{"formula": "tungsten interstitial in amorphous HfO2", "case": "net charge +2, mean of per-cell minimum-energy sites", "xc": "DFT-r2SCAN", "remark": "this method missed its lab check; a learned potential made the glass", "distance from W to its nearest atom [Å]": 2.00}
{"formula": "tungsten interstitial in amorphous GeS2", "case": "net charge 0, mean of per-cell minimum-energy sites", "xc": "DFT-r2SCAN", "remark": "this method missed its lab check; a learned potential made the glass; the guest binds to a flaw of the glass in some cells", "distance from W to its nearest atom [Å]": 2.17}
{"formula": "tungsten interstitial in amorphous SiO2", "case": "net charge +1, mean of per-cell minimum-energy sites", "xc": "DFT-r2SCAN", "remark": "this method missed its lab check; a learned potential made the glass", "distance from W to its nearest atom [Å]": 1.88}